Computed values

With PBE0, we obtain for ordered GaTe₀.₂₅Se₀.₅S₀.₂₅ (P3m1, trigonal) a calculated widest DOS gap near the Fermi level EF of 2.185 eV and a calculated E_gap (HOMO-LUMO) of 2.185 eV.
Calculations on the (101) surface of Ta4Mo (I4/mmm) (9.5 Å film) with r2SCAN+SOC yield a work function Φ of 3.70 eV.
With TM, we obtain for the (001) surface of YPo (Fm-3m) (12.5 Å film) (remark: doubtful: it includes the strain energy of another functional's geometry) a γ_surf of 0.17 J m-2.
With MACE-MPA-0 (machine-learned potential), we obtain for S(Te) in a sheet of tungsten ditelluride (on 1 of 24 sublattice sites) a substitution energy of -1.19 eV.
With HSE06 hybrid DFT, we obtain for a (11-20) film of TiAuAl (about 11 Å thick, with In for the outermost Al) a calculated band gap Eg of 0.00 eV.
Calculations on KBaHgSb(110) (F-43m, cubic) (film 11.6 angstroms in thickness) with HSE06 hybrid DFT yield a calculated minimum direct energy gap of 1.350 eV.
With r2SCAN meta-GGA, we obtain for CsVCl₆(010) (C2/m, monoclinic) (film 6.9 angstroms in thickness) a γ_surf of 0.05 J m-2.
With rVV10, we obtain for a 2D form of BiSb₂GaTe₆ (P1, triclinic) (1L) an average nearest-neighbor distance ⟨dNN⟩ of 2.881 angstrom, a thickness t measured between outermost atomic centres of 7.879 angstrom, a unit-cell parameter a of 4.327 angstrom and a cell parameter along the b axis of 7.479 angstrom.
Calculations on Hf₂VC₃ (I4/mmm, tetragonal) with r2SCAN+SOC yield an atomic volume of 11.4 A^3/atom.
With DFT (PBEsol), we obtain for the (110) surface of TiRuIrAl (F-43m) (8.5 Å film) a γ_surf of 2.84 J m-2.
Calculations on CsHgBrICl (P2₁/m, monoclinic) with HSE06 hybrid DFT yield an atomic volume of 46.7 A^3/atom.
Calculations on Mg3Lu4Co2 (P2/m) with HSE06 hybrid DFT yield an E_form of -0.03 eV/atom.